DFT results

PBEsol run on intermetallic Co5Ti (Amm2) finished: volume = 10.9 A^3/atom